Calculated properties

Task: estimate the MACE-MPA-0 (machine-learned potential) result for MgAl3O [Pm-3m].
Answer: cell volume per atom 14.9 A^3/atom

Task: estimate the DFT (PBEsol) result for Bi2Te5 [Fdd2].
Answer: density 7.005 g/cm3, mean NN distance 2.919 Å, lattice parameter a 13.32 Å, b-axis lattice constant 28.44 Å, c lattice constant 5.285 Å and avg. NN distance at the Bi site (3 neighbors) 3.000 Å

Task: estimate the DFT (PBEsol) result for monoclinic In₂AlGaS₄ [Cm] (-0.5% biaxial strain in the (010) plane).
Answer: E(ε) − E(0) 0.294 meV/atom and mean in-plane normal stress in the tension-positive convention -0.414 GPa

Task: estimate the r2SCAN+rVV10 result for tetragonal Pb₃HgTe₄ [P4/mmm].
Answer: average DOS within approximately ±0.2 eV of the Fermi level 0.361 states/eV per atom

Q: What does HSE06 hybrid DFT give for monoclinic HgSn₂ZnTe₄ [C2/m]?
A: The E_f is -0.21 eV per atom.

Q: What does r2SCAN meta-GGA give for CsMgAs [C2/m]?
A: The mh* (harmonic average over directions) is 0.429 m_0.

Task: estimate the rVV10 result for TiHfSSe3 [P3m1] (at 1 GPa).
Answer: cell volume per atom 22.8 A^3/atom

Task: estimate the HSE06 hybrid DFT result for orthorhombic SnHg₂Cd₂S₅ [Imm2].
Answer: softest optical mode frequency at q = 0 (negative if unstable) -42.62 cm^-1

Task: estimate the MACE-MPA-0 (machine-learned potential) result for rhombohedral BaLa₂Fe [R3m].
Answer: E_f 0.15 eV per atom

Q: What does LAK give for cubic Y₆SnSiC₂ [Fm3̄m]?
A: The average DOS within approximately ±0.4 eV of the Fermi level is 0.413 states/eV per atom.

Task: estimate the HSE12 result for rhombohedral RbOsF₆ [R3̄m].
Answer: net magnetic moment μ 0.38 μ_B/atom

Q: What does PBEsol+SOC give for tetragonal RhPt₃ [P4/mmm] (remark: doubtful)?
A: The ⟨vF⟩ is 2.824 10⁵ m/s.

Q: What does DFT (PBEsol) give for monoclinic Ca₂SiSe₅ [Cm] (remark: without LO-TO splitting)?
A: The highest phonon wavenumber at q = 0 (without LO–TO splitting) is 468 cm^-1.

Q: What does mBEEF give for rhombohedral Rb₃WO₃F₃ [R3]?
A: The cell volume per atom is 19.6 A^3/atom.

Q: What does DFT-LDA give for monoclinic BaSrScTaO₆ [Cm] (remark: doubtful: it includes the strain energy of another functional's geometry)?
A: The E_f is -3.61 eV per atom.

Task: estimate the HISS result for orthorhombic CuAgSn₈ [C222].
Answer: calculated band gap Eg 0.00 eV